Calculated properties

Crystal	Space group	Functional	Magnetic moment [μB/atom]
orthorhombic ordered Hg<sub>0.6</sub>Zn<sub>0.4</sub>Te<sub>0.2</sub>Se<sub>0.8</sub>	Imm2	r²SCAN+rVV10	0.00